Simulation summary

When solute Zr atoms in TiB2 in P6/mmm (element-rich limits at μ_i = μ_i(pure element) or where a vacancy formation energy reaches zero, other compounds neglected) is calculated with PBEsol on r2SCAN geometries (remark: the same calculation in r2SCAN missed its lab check; may not be converged with the cell's size; this route is in doubt), the equilibrium activation energy for diffusion by the Ti vacancy mechanism, relative to its most stable site (Ti-rich limit) is 12.05 eV and the Q (V_Ti mechanism, equilibrium, B-rich, from the most stable site) is 8.66 eV.